AgPt (P4/mmm) | vdW-DF-cx (remark: doubtful) | D(E) averaged from about 0.4 eV below to about 0.4 eV above EF: 0.642 states/eV per atom